Relaxed structures from a DFT study of AlH(Me-amd) adsorbed on Al/Ru-terminated RuAl(110)

They can include metastable forms and reference structures, such as a clean host or a free molecule. Learned potentials proposed many of the starting structures, and made any amorphous part.

A slab (Al33C4H10N2Ru32), relaxed in rev-vdW-DF2 with the first 32 atoms held:
81
Lattice="10.3674 0 0 -3.4558 9.7744 0 0 0 25" pbc="T T F"
Ru 0.864 1.222 6
Al 3.456 1.222 6
Ru 6.048 1.222 6
Al 8.639 1.222 6
Al 0 3.665 6
Ru 2.592 3.665 6
Al 5.184 3.665 6
Ru 7.776 3.665 6
Ru -0.864 6.109 6
Al 1.728 6.109 6
Ru 4.32 6.109 6
Al 6.912 6.109 6
Al -1.728 8.553 6
Ru 0.864 8.553 6
Al 3.456 8.553 6
Ru 6.048 8.553 6
Al 0 0 8.116
Ru 2.592 0 8.116
Al 5.184 0 8.116
Ru 7.776 0 8.116
Ru -0.864 2.444 8.116
Al 1.728 2.444 8.116
Ru 4.32 2.444 8.116
Al 6.912 2.444 8.116
Al -1.728 4.887 8.116
Ru 0.864 4.887 8.116
Al 3.456 4.887 8.116
Ru 6.048 4.887 8.116
Ru -2.592 7.331 8.116
Al 0 7.331 8.116
Ru 2.592 7.331 8.116
Al 5.184 7.331 8.116
Ru 0.853 1.225 10.214
Al 3.445 1.222 10.219
Ru 6.039 1.225 10.21
Al 8.631 1.209 10.22
Al 0.001 3.666 10.215
Ru 2.587 3.668 10.217
Al 5.188 3.669 10.203
Ru 7.782 3.656 10.214
Ru -0.86 6.106 10.218
Al 1.728 6.108 10.247
Ru 4.323 6.115 10.208
Al 6.916 6.099 10.219
Ru 6.054 8.545 10.21
Al -1.726 8.558 10.203
Ru 0.868 8.557 10.209
Al 3.466 8.567 10.175
Al 10.329 0.005 12.344
Al 6.93 2.408 12.345
Ru 9.495 2.43 12.295
Ru 4.336 2.465 12.294
Al 3.442 4.91 12.292
Ru 6.046 4.852 12.308
Al 0.028 7.325 12.294
Ru -2.576 7.352 12.294
Ru 2.642 7.401 12.328
Ru 4.277 9.714 12.307
Ru -0.895 9.761 12.307
Al 5.137 0.028 12.351
Al 1.745 2.435 12.357
Ru 0.829 4.837 12.442
Al 8.627 4.9 12.357
Al 5.226 7.295 12.351
H 0.636 4.564 14.093
Al 1.746 6.125 14.317
H 4.558 4.657 15.432
H -0.56 8.282 15.466
N 2.893 5.828 15.843
N 1.099 7.097 15.856
C 4.177 5.3 16.24
C 0.174 8.125 16.271
H 4.927 6.093 16.41
C 2.184 6.721 16.546
H 0.671 9.093 16.456
H 4.11 4.683 17.154
H -0.385 7.84 17.18
H 3.235 8.153 17.718
C 2.587 7.274 17.874
H 3.158 6.538 18.453
H 1.714 7.598 18.452

A slab (Al33C4H10N2Ru32), relaxed in rev-vdW-DF2 with the first 32 atoms held:
81
Lattice="10.3674 0 0 -3.4558 9.7744 0 0 0 25" pbc="T T F"
Ru 0.864 1.222 6
Al 3.456 1.222 6
Ru 6.048 1.222 6
Al 8.639 1.222 6
Al 0 3.665 6
Ru 2.592 3.665 6
Al 5.184 3.665 6
Ru 7.776 3.665 6
Ru -0.864 6.109 6
Al 1.728 6.109 6
Ru 4.32 6.109 6
Al 6.912 6.109 6
Al -1.728 8.553 6
Ru 0.864 8.553 6
Al 3.456 8.553 6
Ru 6.048 8.553 6
Al 0 0 8.116
Ru 2.592 0 8.116
Al 5.184 0 8.116
Ru 7.776 0 8.116
Ru -0.864 2.444 8.116
Al 1.728 2.444 8.116
Ru 4.32 2.444 8.116
Al 6.912 2.444 8.116
Al -1.728 4.887 8.116
Ru 0.864 4.887 8.116
Al 3.456 4.887 8.116
Ru 6.048 4.887 8.116
Ru -2.592 7.331 8.116
Al 0 7.331 8.116
Ru 2.592 7.331 8.116
Al 5.184 7.331 8.116
Ru 0.859 1.224 10.217
Al 3.461 1.225 10.203
Ru 6.054 1.212 10.214
Al 8.64 1.223 10.215
Al 0 3.664 10.247
Ru 2.595 3.671 10.208
Al 5.188 3.655 10.219
Ru 7.78 3.662 10.219
Ru -0.86 6.113 10.209
Al 1.739 6.124 10.176
Ru 4.326 6.101 10.21
Al 6.914 6.114 10.204
Al 3.447 8.54 10.22
Al -1.739 8.552 10.219
Ru 0.855 8.556 10.21
Ru 6.037 8.556 10.214
Ru 2.608 0.021 12.294
Ru 4.319 2.408 12.307
Al 1.715 2.466 12.29
Al -1.699 4.88 12.297
Ru 6.064 4.909 12.294
Ru 0.916 4.956 12.329
Ru 2.55 7.27 12.307
Al 5.146 7.336 12.344
Ru 7.745 7.316 12.308
Al 1.747 9.739 12.344
Ru 4.312 9.761 12.295
Ru 9.469 2.393 12.443
Al 6.9 2.456 12.357
Al 3.499 4.851 12.351
Al -0.046 7.358 12.351
Al -3.439 9.766 12.356
H 9.276 2.121 14.095
Al 0.03 3.673 14.319
H 2.833 2.161 15.402
H 8.134 5.857 15.498
N 1.19 3.356 15.832
N -0.586 4.65 15.867
C 2.471 2.81 16.215
C -1.486 5.697 16.289
H 3.234 3.592 16.375
C 0.503 4.26 16.542
H -0.97 6.659 16.453
H 2.405 2.193 17.129
H 8.337 5.431 17.213
H 1.595 5.677 17.696
C 0.934 4.81 17.863
H 1.499 4.065 18.437
H 0.074 5.151 18.452

A slab (Al33C4H10N2Ru32), relaxed in rev-vdW-DF2 with the first 32 atoms held:
81
Lattice="10.3674 0 0 -3.4558 9.7744 0 0 0 25" pbc="T T F"
Ru 0.864 1.222 6
Al 3.456 1.222 6
Ru 6.048 1.222 6
Al 8.639 1.222 6
Al 0 3.665 6
Ru 2.592 3.665 6
Al 5.184 3.665 6
Ru 7.776 3.665 6
Ru -0.864 6.109 6
Al 1.728 6.109 6
Ru 4.32 6.109 6
Al 6.912 6.109 6
Al -1.728 8.553 6
Ru 0.864 8.553 6
Al 3.456 8.553 6
Ru 6.048 8.553 6
Al 0 0 8.116
Ru 2.592 0 8.116
Al 5.184 0 8.116
Ru 7.776 0 8.116
Ru -0.864 2.444 8.116
Al 1.728 2.444 8.116
Ru 4.32 2.444 8.116
Al 6.912 2.444 8.116
Al -1.728 4.887 8.116
Ru 0.864 4.887 8.116
Al 3.456 4.887 8.116
Ru 6.048 4.887 8.116
Ru -2.592 7.331 8.116
Al 0 7.331 8.116
Ru 2.592 7.331 8.116
Al 5.184 7.331 8.116
Ru 0.853 1.224 10.214
Al 3.445 1.222 10.219
Ru 6.039 1.224 10.21
Al 8.631 1.21 10.22
Al 0 3.666 10.215
Ru 2.587 3.668 10.217
Al 5.188 3.669 10.203
Ru 7.782 3.656 10.214
Ru -0.859 6.106 10.218
Al 1.728 6.109 10.247
Ru 4.323 6.115 10.208
Al 6.916 6.099 10.219
Ru 6.054 8.545 10.21
Al -1.726 8.558 10.203
Ru 0.868 8.557 10.209
Al 3.466 8.567 10.176
Al 10.329 0.005 12.344
Al 6.93 2.408 12.345
Ru 9.495 2.43 12.295
Ru 4.336 2.465 12.294
Al 3.442 4.91 12.291
Ru 6.046 4.852 12.307
Al 0.028 7.324 12.296
Ru -2.576 7.352 12.294
Ru 2.642 7.4 12.33
Ru 4.277 9.713 12.307
Ru -0.895 9.76 12.307
Al 5.137 0.027 12.352
Al 1.745 2.435 12.356
Ru 0.829 4.836 12.44
Al 8.627 4.9 12.357
Al 5.226 7.295 12.351
H 0.635 4.561 14.091
Al 1.749 6.12 14.318
H 4.554 4.633 15.425
H -0.557 8.265 15.485
N 2.89 5.802 15.845
N 1.101 7.076 15.865
C 4.165 5.255 16.246
C 0.173 8.097 16.291
H 4.917 6.039 16.449
H 0.669 9.064 16.491
C 2.178 6.683 16.557
H 4.081 4.612 17.14
H -0.39 7.8 17.193
H 3.204 8.099 17.772
C 2.567 7.208 17.901
H 3.142 6.464 18.466
H 1.686 7.508 18.481

A slab (Al33C4H10N2Ru32), relaxed in rev-vdW-DF2 with the first 32 atoms held:
81
Lattice="10.3674 0 0 -3.4558 9.7744 0 0 0 25" pbc="T T F"
Ru 0.864 1.222 6
Al 3.456 1.222 6
Ru 6.048 1.222 6
Al 8.639 1.222 6
Al 0 3.665 6
Ru 2.592 3.665 6
Al 5.184 3.665 6
Ru 7.776 3.665 6
Ru -0.864 6.109 6
Al 1.728 6.109 6
Ru 4.32 6.109 6
Al 6.912 6.109 6
Al -1.728 8.553 6
Ru 0.864 8.553 6
Al 3.456 8.553 6
Ru 6.048 8.553 6
Al 0 0 8.116
Ru 2.592 0 8.116
Al 5.184 0 8.116
Ru 7.776 0 8.116
Ru -0.864 2.444 8.116
Al 1.728 2.444 8.116
Ru 4.32 2.444 8.116
Al 6.912 2.444 8.116
Al -1.728 4.887 8.116
Ru 0.864 4.887 8.116
Al 3.456 4.887 8.116
Ru 6.048 4.887 8.116
Ru -2.592 7.331 8.116
Al 0 7.331 8.116
Ru 2.592 7.331 8.116
Al 5.184 7.331 8.116
Ru 0.861 1.217 10.209
Al 3.456 1.222 10.247
Ru 6.044 1.226 10.217
Al 8.636 1.232 10.219
Al -0.004 3.662 10.203
Ru 2.596 3.662 10.218
Al 5.183 3.665 10.215
Ru 7.769 3.675 10.214
Ru -0.855 6.106 10.21
Al 1.739 6.108 10.219
Ru 4.331 6.106 10.214
Al 6.92 6.121 10.22
Al -1.738 8.538 10.176
Ru 0.86 8.548 10.208
Al 3.454 8.547 10.203
Ru 6.042 8.56 10.21
Al 5.158 0.005 12.29
Al 1.744 2.419 12.296
Ru -0.861 2.478 12.307
Ru 0.849 4.865 12.294
Ru 6.057 4.9 12.295
Al 8.622 4.922 12.344
Ru 2.625 7.344 12.307
Al 5.223 7.325 12.345
Ru -2.548 7.391 12.307
Ru -0.912 9.704 12.33
Ru 4.305 9.752 12.294
Al 10.326 0.035 12.352
Al 6.926 2.43 12.356
Ru 4.356 2.494 12.44
Al 3.44 4.895 12.357
Al 0.048 7.302 12.351
H 4.551 2.769 14.091
Al 3.457 1.196 14.318
H 2.355 8.836 15.419
H 0.663 2.642 15.495
N 4.145 0.226 15.841
N 2.341 1.481 15.868
C 1.633 8.982 16.237
C 1.067 2.007 16.297
H 1.15 8.007 16.426
H 0.326 1.213 16.494
C 3.076 0.598 16.557
H 2.204 9.269 17.138
H 1.158 2.632 17.203
H -1.366 8.925 17.769
C 2.716 0.05 17.9
H 2.139 0.778 18.484
H 0.155 9.531 18.461

A slab (Al33C4H10N2Ru32), relaxed in rev-vdW-DF2 with the first 32 atoms held:
81
Lattice="10.3674 0 0 -3.4558 9.7744 0 0 0 25" pbc="T T F"
Ru 0.864 1.222 6
Al 3.456 1.222 6
Ru 6.048 1.222 6
Al 8.639 1.222 6
Al 0 3.665 6
Ru 2.592 3.665 6
Al 5.184 3.665 6
Ru 7.776 3.665 6
Ru -0.864 6.109 6
Al 1.728 6.109 6
Ru 4.32 6.109 6
Al 6.912 6.109 6
Al -1.728 8.553 6
Ru 0.864 8.553 6
Al 3.456 8.553 6
Ru 6.048 8.553 6
Al 0 0 8.116
Ru 2.592 0 8.116
Al 5.184 0 8.116
Ru 7.776 0 8.116
Ru -0.864 2.444 8.116
Al 1.728 2.444 8.116
Ru 4.32 2.444 8.116
Al 6.912 2.444 8.116
Al -1.728 4.887 8.116
Ru 0.864 4.887 8.116
Al 3.456 4.887 8.116
Ru 6.048 4.887 8.116
Ru -2.592 7.331 8.116
Al 0 7.331 8.116
Ru 2.592 7.331 8.116
Al 5.184 7.331 8.116
Ru 0.869 1.219 10.219
Al 3.456 1.221 10.247
Ru 6.052 1.228 10.207
Al 8.644 1.212 10.219
Al 0.002 3.671 10.204
Ru 2.596 3.669 10.21
Al 5.194 3.68 10.176
Ru 7.782 3.657 10.21
Ru -0.875 6.112 10.214
Al 1.718 6.109 10.219
Ru 4.311 6.112 10.21
Al 6.903 6.097 10.22
Ru 6.054 8.543 10.214
Al -1.727 8.553 10.215
Ru 0.859 8.555 10.216
Al 3.461 8.556 10.203
Al 5.172 0.021 12.287
Al 1.758 2.436 12.3
Ru -0.847 2.465 12.294
Ru 4.372 2.511 12.33
Ru 6.006 4.825 12.307
Ru 0.834 4.872 12.308
Al 8.602 4.892 12.344
Al 5.203 7.294 12.345
Ru 7.768 7.317 12.295
Ru 2.609 7.351 12.294
Ru 4.32 9.738 12.307
Al 10.355 0.012 12.357
Al 6.956 2.407 12.352
Al 3.41 4.914 12.352
Al 0.018 7.321 12.356
Ru -0.899 9.723 12.44
H -1.096 9.45 14.09
Al 3.496 1.219 14.317
H 2.808 9.406 15.383
H 1.268 3.421 15.529
N 4.643 0.851 15.83
N 2.89 2.175 15.881
C 5.899 0.252 16.216
C 2 3.221 16.325
H 6.678 1.005 16.431
H 2.529 4.168 16.531
C 3.961 1.74 16.56
H 2.339 9.371 17.099
H 1.437 2.933 17.231
H 5.02 3.118 17.791
C 4.372 2.233 17.91
H 4.944 1.47 18.453
H 3.502 2.532 18.506
